Calculated properties

## InGaZnO4 in the amorphous state, O atom (bonded to 2 In and 1 Ga; to 2 In, 1 Ga and 1 Zn without the defect; 2.03 Å from the defect) at an O vacancy (charge +2; the missing O was bonded to 3 In and 1 Ga; nearest metals Ga at 2.2 Å, In at 2.2 Å, In at 2.3 Å, In at 2.6 Å and Ga at 3.4 Å)
r2SCAN results
remark: such values missed their lab check; a learned potential made the glass
C_Q(¹⁷O): 6.33 MHz
quadrupole asymmetry parameter η: 0.38

## amorphous In-Ga-Zn-O (In:Ga:Zn = 3:1:1), O atom (bonded to 3 In and 1 Ga at 1.98 to 2.18 Å), defect-free, quenched sample 4
HSE06 on r2SCAN geometries results
remark: such values missed their lab check; a learned potential made the glass
C_Q(¹⁷O): 1.79 MHz

## amorphous In-Ga-Zn-O (In:Ga:Zn = 1:1:2), O atom (bonded to 2 In and 2 Zn; 2.65 Å from the defect) at an O vacancy holding two H (charge +2; as one H on metal and a hydroxyl; the missing O was bonded to 1 In and 3 Zn; nearest metals Zn at 2.0 Å, Zn at 2.0 Å, In at 2.1 Å, Zn at 2.4 Å and Zn at 3.6 Å)
r2SCAN results
remark: such values missed their lab check; a learned potential made the glass
C_Q(¹⁷O): 2.62 MHz
quadrupole asymmetry parameter η: 0.60

## amorphous In-Ga-Zn-O (In:Ga:Zn = 3:1:2), O atom (bonded to 2 In and 2 Ga; to 2 In and 1 Ga without the defect; 2.31 Å from the defect) at an O vacancy (charge +2; the missing O was bonded to 1 In, 2 Ga and 1 Zn; nearest metals Zn at 2.0 Å, In at 2.1 Å, Ga at 2.2 Å, Ga at 2.3 Å and In at 3.7 Å)
r2SCAN results
remark: such values missed their lab check; a learned potential made the glass; includes a lasting rearrangement of the glass
C_Q(¹⁷O): 4.91 MHz
quadrupole asymmetry parameter η: 0.16

## amorphous In-Ga-Zn-O (In:Ga:Zn = 2:2:1), O atom (bonded to 2 In and 1 Ga; to 3 In and 1 Ga without the defect; 3.47 Å from the defect) at interstitial H (charge +1; as a hydroxyl; nearest metals In at 2.6 Å, In at 2.8 Å, In at 2.9 Å, In at 3.0 Å and Ga at 3.1 Å)
HSE06 on r2SCAN geometries results
remark: such values missed their lab check; a learned potential made the glass
C_Q(¹⁷O): 5.08 MHz

## amorphous In-Ga-Zn-O (In:Ga:Zn = 1:3:2), O atom (bonded to 1 In and 2 Ga; 3.04 Å from the defect) at interstitial H (charge -1; as H on metal; nearest metals In at 1.8 Å, Zn at 2.2 Å, Zn at 2.9 Å, Zn at 2.9 Å and Ga at 3.1 Å)
HSE06 on r2SCAN geometries results
remark: such values missed their lab check; a learned potential made the glass; usually not the lowest form at this charge; includes a lasting rearrangement of the glass
C_Q(¹⁷O): 4.78 MHz

## amorphous In-Zn oxide (In:Zn = 1:2), O atom (bonded to 4 In; 2.64 Å from the defect) at an O vacancy (charge 0; the missing O was bonded to 2 In and 2 Zn; nearest metals In at 1.5 Å, Zn at 1.9 Å, In at 2.6 Å, Zn at 3.0 Å and Zn at 3.0 Å)
r2SCAN results
remark: such values missed their lab check; a learned potential made the glass
C_Q(¹⁷O): 3.28 MHz
quadrupole asymmetry parameter η: 0.22

## amorphous In-Ga-Zn-O (In:Ga:Zn = 4:2:3), O atom (bonded to 1 Ga and 2 Zn; 2.89 Å from the defect) at interstitial H (charge -1; as H on metal; nearest metals In at 1.9 Å, In at 1.9 Å, Ga at 2.8 Å, Ga at 2.9 Å and In at 3.2 Å)
r2SCAN results
remark: such values missed their lab check; a learned potential made the glass; usually not the lowest form at this charge; the sign means little, as η is near 1
C_Q(¹⁷O): 4.93 MHz
quadrupole asymmetry parameter η: 1